DFT results

hybrid DFT (HSE06) gives the La-Hg-Bi compound La$_{3}$Hg$_{3}$Bi$_{4}$ (I$\bar{4}$3d) (constrained to the La$_{3}$Au$_{3}$Bi$_{4}$ lattice) a calculated band gap of 0.00 eV.